{"formula": "[SiO2(C6H4NO2)(OH)]²⁻ anion in water", "case": "distorted tetrahedral, singlet, ligand bound by 1 ring N; ligand, in any protonation state: picolinate", "xc": "ωB97M-V/SMD//B3LYP-D4 with no outer waters", "intrinsic atomic orbital charge on Si [e]": 1.76, "intrinsic atomic orbital charge on the picolinate ligand [e]": -0.66, "mean intrinsic atomic orbital charge per oxo ligand [e]": -1.25, "intrinsic atomic orbital charge on the hydroxide ligand [e]": -0.59, "intrinsic atomic orbital charge on the most positive H [e]": 0.381}
{"formula": "[Si(C2H4NO2)2(OH)4]²⁻ anion in water", "case": "octahedral, singlet, ligand bound by 2 amine N; ligand, in any protonation state: glycinate", "xc": "ωB97M-V/SMD//B3LYP-D4 with no outer waters", "intrinsic atomic orbital charge on Si [e]": 1.78, "mean intrinsic atomic orbital charge per glycinate ligand [e]": -0.73, "mean intrinsic atomic orbital charge per hydroxide ligand [e]": -0.58, "intrinsic atomic orbital charge on the most positive H [e]": 0.383}